crystal, symmetry, case, functional, remark, result, expt.
Mn3Co, Pm-3m, -, AM05, doubtful, density of states within about 0.4 eV of the Fermi level 1.404 states/eV per atom, -
Ni2PbO4, #227, -, DFT-PBEsol, -, density of states within about 0.4 eV of the Fermi level 0.522 states/eV per atom; spin polarisation near the Fermi level 41.21 %; largest spin moment on one atom 0.860 μB, -
θ-MnN, I4/mmm, +2.4% biaxial strain in the (001) plane, optPBE-vdW, -, "density of states within about 0.4 eV of the Fermi level 0.461 states/eV per atom; largest spin moment on one atom 3.169 μB; energy relative to the unstrained cell 13.57 meV/atom; mean in-plane stress, positive in tension 9.083 GPa", "unstrained MnN (θ, tetragonally distorted rocksalt, I4/mmm): ordered moment = 3.3 μB (for Mn, 298 K, neutron powder diffraction)"
Zr2FePd, #123, -, vdW-DF-cx, -, density of states within about 0.4 eV of the Fermi level 0.921 states/eV per atom; spin polarisation near the Fermi level 10.65 %; largest spin moment on one atom 1.227 μB, -
Sc3Co2Ni, P4/mmm, -, rVV10, -, density of states within about 0.4 eV of the Fermi level 0.561 states/eV per atom; spin polarisation near the Fermi level 14.87 %; largest spin moment on one atom 0.679 μB, -
CaPd2Zn2, #69, -, DFT-r2SCAN, -, density of states within about 0.4 eV of the Fermi level 0.330 states/eV per atom, -
Cr3Mo2WB6, C2, -, DFT-r2SCAN, -, density of states within about 0.4 eV of the Fermi level 0.535 states/eV per atom, -
Cd3HgSb4As4, #160, "(0001) plane strained biaxially by +4.5%, remaining dimensions unchanged", AM05, -, "density of states within about 0.4 eV of the Fermi level 0.391 states/eV per atom; mean in-plane stress, positive in tension 3.355 GPa", -
Zr3Si, #223, -, DFT-PBEsol, -, density of states within about 0.4 eV of the Fermi level 1.196 states/eV per atom, -
Ca3MgSc2Ag6, #107, -, DFT-PBEsol, -, density of states within about 0.4 eV of the Fermi level 0.661 states/eV per atom; highest zone-centre vibration of the computed cell 216.0 cm⁻¹; energy of mixing from Ca2ScAg3 and Mg2ScAg3 in the P4/mmm structure 10.68 meV/atom, -
ScInTe2, #8, -, r2SCAN+SOC, -, density of states within about 0.4 eV of the Fermi level 0.236 states/eV per atom, -
FeB-type hafnium monosilicide, -, -, SCAN+rVV10, -, density of states within about 0.4 eV of the Fermi level 0.248 states/eV per atom, -
CuS, P63mc, +1.2% biaxial strain in the (0001) plane, DFT-PBEsol, -, "density of states within about 0.4 eV of the Fermi level 0.772 states/eV per atom; energy relative to the unstrained cell 1.865 meV/atom; mean in-plane stress, positive in tension 1.445 GPa", -
Ca2MnAg3Ge4, #21, -, DFT-HSE06, -, density of states within about 0.4 eV of the Fermi level 0.247 states/eV per atom; spin polarisation near the Fermi level -2.72 %; largest spin moment on one atom 4.347 μB; energy of mixing from CaAg2Ge2 and CaMn2Ge2 in the I4/mmm structure -13.98 meV/atom, -
palladium monosilicide, #129, -, DFT (LDA), -, density of states within about 0.4 eV of the Fermi level 0.253 states/eV per atom, -
CaGe2P2, #12, -, DFT (LDA), -, density of states within about 0.4 eV of the Fermi level 0.100 states/eV per atom, -